Computed values

compound	symmetry	system	experimental value	functional	remark	result
SrMg$_2$P$_2$O$_8$	P$\bar{3}$	-	-	HSE06	-	calculated smallest direct gap 6.710 eV
In$_2$GaBBi$_2$Sb$_2$	Pmm2	-	-	PBEsol	-	average volume per atom 29.9 Å³/atom
InAu2Sb	Pm	-	-	PBEsol	without LO-TO splitting	highest optical phonon frequency at Γ 141 cm⁻¹
InPS$_3$Se	P1	+3% uniaxial strain along [001]	-	HSE06	-	calculated smallest direct gap 3.305 eV
CsK$_2$BiF$_6$	R3	at 3 GPa	-	PBEsol	-	lowest Γ-point phonon frequency excluding acoustic modes (imaginary reported as negative) 64.49 cm⁻¹; mean high-frequency relative permittivity 2.404; zero-frequency electronic refractive index (directional average) 1.550; refractive index difference n$_e$ − n$_o$ -0.026
Mo$_2$P$_3$	P$\bar{6}$m2	+1.5% biaxial strain in the (0001) plane	-	PBEsol	-	lowest Γ-point phonon frequency excluding acoustic modes (imaginary reported as negative) 142.5 cm⁻¹
AuPdSn	P4/nmm	-	-	vdW-DF-C09	-	average volume per atom 18.7 Å³/atom
NaLi$_2$Nb$_3$O$_6$	Cm	-	-	DD-RSH-CAM	-	calculated E$_g$ 2.62 eV
HgTe	P4$_2$/mnm	+1% biaxial strain in the (001) plane	unstrained HgTe (F-43m): density 8.079 g/cm³ (single crystal, 290 K)	r2SCAN	-	lattice parameter along the a axis 8.120 angstrom; c 4.608 angstrom; D$_{calc}$ 7.176 g cm⁻³; mean nearest-neighbour distance 2.820 angstrom; shortest Te–neighbor distance in the first coordination shell 2.820 angstrom; first-shell Te bond distance (max.) 2.910 angstrom
BaHfSb$_2$O$_8$	C2/m	-	-	PBEsol	doubtful: two programs disagree under PBEsol	calculated E$_g$ 2.46 eV
Cu$_2$InGaS$_4$	I$\bar{4}$	on the lattice of Cu2InGaSe4	-	HISS	-	calculated smallest direct gap 1.713 eV
YScCu	I4mm	-	-	PBEsol	without LO-TO splitting	highest optical phonon frequency at Γ 185 cm⁻¹
CuAg$_2$O	C2/m	-	-	PBEsol	-	aggregate compressional wave velocity V$_P$ 4.337 km s⁻¹; polycrystalline transverse sound velocity 1.927 km s⁻¹; Debye temperature from elastic constants 273.0 K
TaPtS3Se	P3m1	-	-	MS0	-	DOS near E$_F$ (about ±0.2 eV) 0.321 states/eV per atom
MgLa$_2$FeO$_6$	R$\bar{3}$	-	-	PBEsol	-	DOS near E$_F$ (about ±0.2 eV) 0.515 states/eV per atom; spin polarisation of the electronic states near the Fermi level -100 %; G$_{Hill}$ 62.19 GPa; modulus of elasticity (Hill average) 166.2 GPa; elastic stiffness constant C$_{11}$ 246.4 GPa; elastic stiffness constant C$_{12}$ 141.3 GPa
Fe$_3$PdC	Pm$\bar{3}$m	-	-	PBEsol	-	DOS near E$_F$ (about ±0.2 eV) 0.970 states/eV per atom; spin polarisation of the electronic states near the Fermi level -49.57 %; largest single-site spin moment (m$_{max}$) 1.911 Bohr magnetons
zinc-blende AlSb	-	+1.5% biaxial strain in the (110) plane, other dimensions held	-	PBEsol	-	lowest Γ-point phonon frequency excluding acoustic modes (imaginary reported as negative) 299.5 cm⁻¹
Na$_2$CdSnS$_4$	I$\bar{4}$	+3.38% shear strain between [110] and [001]	-	HSE06	-	calculated E$_g$ 2.99 eV
NbMoW2	P4/mmm	-	-	LAK	-	DOS near E$_F$ (about ±0.4 eV) 0.388 states/eV per atom
Sr$_3$Be$_3$SbAs$_2$H$_3$	R3	-	-	PBEsol+D3(BJ)	doubtful: it includes the strain energy of another functional's geometry	formation energy per atom -0.73 eV per atom
Ba$_2$SrCaS$_4$	P2/m	+2.25% uniaxial strain along [100], other dimensions held	-	sX-LDA	-	calculated E$_g$ 2.58 eV
PSeCl	R3m	-	-	rev-vdW-DF2	-	calculated smallest direct gap 0.946 eV
K$_2$NaAsBr$_2$Cl$_4$	I4/mmm	-	-	MS-B86bl	doubtful	hole effective mass (harmonic mean over directions) 2.785 m_e
Hf$_3$TaN$_4$	Pmm2	+0.75% uniaxial strain along [100]	-	r2SCAN	-	ρ(300 K) 25.0 μΩ cm
SrCaBi$_4$O$_8$	Cm	-	-	HSE06+D3(BJ)	-	calculated E$_g$ 3.71 eV
MoTi	Pm$\bar{3}$m	-	-	HSEsol	-	average volume per atom 15.1 Å³/atom
LaRhGa	C2/m	on the lattice of LaCuGa	-	LDA	-	DOS near E$_F$ (about ±0.2 eV) 0.770 states/eV per atom
BeHgS2	Pmc21	-	-	PET-MAD-S 1.6 (machine-learned potential)	without LO-TO splitting	highest optical phonon frequency at Γ 583 cm⁻¹
Ba$_2$YAu$_5$S$_6$	C2/m	-	-	PET-MAD-S 1.6 (machine-learned potential)	-	average volume per atom 23.4 Å³/atom
AuCuGa$_2$O$_4$	P$\bar{6}$m2	-	-	PBEsol	-	elastic stiffness constant C$_{33}$ 476.0 GPa; elastic stiffness constant C$_{44}$ 29.81 GPa; isotropic Poisson ratio (VRH) 0.342; aggregate compressional wave velocity V$_P$ 5.472 km s⁻¹; polycrystalline transverse sound velocity 2.679 km s⁻¹; Debye temperature from elastic constants 397.8 K
L12 TiPt$_3$	-	-	-	LDA	-	lowest Γ-point phonon frequency excluding acoustic modes (imaginary reported as negative) 107.7 cm⁻¹
Mo2Nb2CN3	Pmm2	on the lattice of Ta2Nb2CN3	-	optB88-vdW	-	DOS near E$_F$ (about ±0.2 eV) 0.292 states/eV per atom